Simulation summary

We ran r2SCAN+rVV10 on a loss peak (mostly the O-H stretch of weakly hydrogen-bonded OH bonded to Si) in the infrared difference spectrum (after less before, reacting groups only, field normal to the surface, 20 cm-1 line width) of the step Hf-O-H* + TiCl4 → Hf-O-TiCl3* + HCl (earlier: HfCl4 binds at O-H and loses Cl as HCl, then H2O replaces the grafted group's Cl with OH, releasing HCl (three times)) on hydroxylated α-cristobalite SiO2(101) (single silanols, 4.9 OH/nm²) (cell area 1.6 nm²) (remark: such values missed their lab check in r2SCAN+rVV10; the product may have lower forms) and found that its vibrational frequency in the harmonic approximation is 3687 1/cm.